Simulation summary

compound, space group, system, method, remark, Fermi contact term for ⁶⁹Ga [MHz], ⁶⁹Ga anisotropic hyperfine parameter b (A∥ = a + 2b) [MHz]
InGaZnO4, "P2/m, No. 10", "gallium-site mercury, Ga and Zn ordered in rows, charge 0, spin 1/2, about Cs symmetry, nucleus: Ga with 5 O at 1.90 to 2.02 Å, 1.93 Å from the atom with the most spin", PBEsol on HSE06 geometries, the isotropic part lacks core polarization, -32.5, -0.33